DFT results

yttrium rhodium phosphide YRh₄P₂ in P4₂/mnm
functional: DFT-r2SCAN
optical reflectivity R at 450 nm: 57 %
optical reflectivity R at 550 nm: 61 %
optical reflectivity R at 633 nm: 63 %
optical reflectivity R at 650 nm: 62 %

LiCa2AtO6 in R-3
functional: DFT-r2SCAN
valence-band hole effective mass within the ab plane: 3.2 m_0
hole effective mass along [001]: 4.3 m_0

CaIr2GaAs in P4/nmm
functional: DFT-r2SCAN
optical reflectivity R at 450 nm: 50 %
optical reflectivity R at 550 nm: 46 %
optical reflectivity R at 633 nm: 51 %
optical reflectivity R at 650 nm: 52 %

La₂Ni₃AuSn₄ intermetallic in P4̄m2
functional: DFT-r2SCAN
Im ε_inter at ħω = 0.5 eV: 47
Im ε_inter at ħω = 0.75 eV: 33
Im ε_inter at ħω = 1 eV: 23
Im ε_inter at ħω = 1.25 eV: 17
Im ε_inter at ħω = 1.5 eV: 17
Im ε_inter at ħω = 2 eV: 15